{"formula": "single Cu adatom at a B-type step on Cu(111) with Bi in every other edge site", "xc": "r2SCAN+rVV10", "remark": "this method missed its lab check on metal adatoms; the added element's arrangement is assumed; one such structure, met by chance", "ΔE_ads relative to the free atom, after incorporation into or rearrangement of the surface [eV]": -4.018}
{"formula": "a single Al adatom on two layers of pseudomorphic Al on Ru(0001)", "xc": "r2SCAN+rVV10", "remark": "this method missed its lab check on metal adatoms; probably depends on the cell's size; the added element's arrangement is assumed; one such structure, met by chance", "ΔE_ads relative to the free atom, after incorporation into or rearrangement of the surface [eV]": -4.733}